DFT results

Within PBE, Rb2NiTe2 [Immm] (+1% uniaxial strain along [010]) is found to have a softest optical mode frequency at q = 0 (negative if unstable) of 38.68 cm-1.
Within PBE, ordered Cd0.8Hg0.2Se [I-4] is found to have a softest optical mode frequency at q = 0 (negative if unstable) of 35.71 cm-1.
ordered In0.5Sc0.5N [Pna2_1] was studied in PET-OMAD-S (machine-learned potential), where its softest optical mode frequency at q = 0 (negative if unstable) equals 91.09 cm-1.
A two-dimensional structure of tungsten disulfide (WS2) (-1% biaxial strain in its plane) was studied in PBEsol, where its softest optical mode frequency at q = 0 (negative if unstable) equals 297.1 cm-1.